DFT results

Crystal, Space group, Functional, Remark, net spin moment [μB per atom]
Mo5O12, R-3c, r2SCAN+U, -, 0.00
W3Mo2O15, P21/m, r2SCAN+U+rVV10, -, 0.00
LiCa3ErO5, I-4, r²SCAN, 4f moments left out, 0.00
Na7CaSi8O7N9, P1, r2SCAN+rVV10, -, 0.00
La3AlTiS7, P63, r²SCAN, the magnetic order is undecided, 0.17
La7Pt4Sn2, I4cm, r²SCAN, -, 0.04
NaGa5S8, P-42m, r2SCAN+rVV10, -, 0.00
Ni5O6, Cm, r2SCAN+U+rVV10, -, 0.00
La6SnGe2S14, P3, r²SCAN, -, 0.00
Zr3Re10N20, Pmma, r²SCAN, -, 0.00
BaSrZrO4, Pnma, HSE, -, 0.00
LuSbO3, Pnma, r²SCAN, -, 0.00